Q: What does PBEsol give for an Al dopant on a Ga site (16-fold site) in Ga3Y7N2 (P2/m) (1 in 6)?
A: The density of states within about 0.4 eV of the Fermi level is 0.486 states/eV per atom.

Task: estimate the PBEsol result for AlGa2Hf2 (Fdd2).
Answer: formation energy -0.54 eV/atom

Q: What does HSE06 give for the (110) surface of Mg3Pd2In (P4/mmm) (4.4 Å film) (remark: doubtful: it includes the strain energy of another functional's geometry)?
A: The surface energy is 0.97 J/m2.

Q: What does HSE06 give for a neutral H interstitial in Ti3Ga (Pm-3n) (32-atom cell)?
A: The density of states within about 0.4 eV of the Fermi level is 0.926 states/eV per atom.

Task: estimate the r2SCAN+SOC result for the InCuAgHf (110) surface (F-43m) (6.9 Å film).
Answer: density of states within about 0.2 eV of the Fermi level 0.667 states/eV per atom

Task: estimate the LDA+SOC result for a sheet of WTe2 (P-6m2) (3 layers).
Answer: calculated smallest direct gap 0.736 eV

Task: estimate the HISS result for the In3AsSSe2 (100) surface (Pmn21) (6.2 Å film).
Answer: ionization energy 6.50 eV

Q: What does HSE06 give for the InCaAs (100) surface (P4/nmm) (12.5 Å film) (remark: doubtful)?
A: The work function is 3.86 eV.

Task: estimate the LDA result for a Ga dopant on a Zn site in TiZnF6 (R-3) (1 in 4).
Answer: net spin moment of the cell 1 μB and largest spin moment on one atom 0.268 μB

Task: estimate the PBEsol result for Al2Li2SeTe3 (C2).
Answer: lattice constant a 12.88 Å, lattice constant b 6.294 Å, lattice constant c 6.180 Å, density 3.951 g/cm³, mean distance to the nearest neighbour 2.526 Å and β of the conventional cell 117.3 °

Q: What does r2SCAN give for CuRh3Fe2 (P-3m1)?
A: The formation energy is -0.17 eV/atom.

Q: What does PBEsol give for Cl substituting for Se in MgPb2S2Se (P3m1) (1 in 4)?
A: The calculated gap between filled and empty levels is 0.000 eV.